compound & symmetry & functional & remark & theoretical energy band gap [eV] & experimental value \\
\hline
W$_{2}$TiO$_{8}$ & C2/c & an optimally tuned hybrid with spin-orbit coupling & - & 4.07 & - \\
GeSb$_{2}$Se$_{4}$ & R3m & DFT-HSE06 & - & 0.32 & - \\
YCs$_{3}$F$_{6}$ & I4/mmm & r2SCAN0 & - & 8.49 & - \\
CdMg$_{2}$Se$_{3}$ & Cc & DFT-r2SCAN & - & 2.46 & - \\
Ga$_{2}$CaTe$_{4}$ & Cccm & DFT-HSE06 & - & 1.01 & - \\
SnAg$_{2}$SeS$_{2}$ & Cc & DFT-r2SCAN & - & 0.31 & - \\
YAsS & Pnma & DFT-HSE06 & - & 0.00 & - \\
GaZnAgS$_{3}$ & Cm & DFT-HSE06 & - & 1.93 & - \\
wollastonite (calcium metasilicate) & P-1 & r2SCANh & - & 6.45 & - \\
NaCdSbS3 & C2/c & HSE06 with spin-orbit coupling & - & 2.19 & - \\
Pr$_{2}$Ca & P6$_{3}$/mmc & DFT-r2SCAN & 4f levels left out & 0.00 & - \\
Zn2TeS & Cm & HSEsol & - & 2.06 & ZnS0.5Te0.5 (alloy): band gap 2.36 eV \\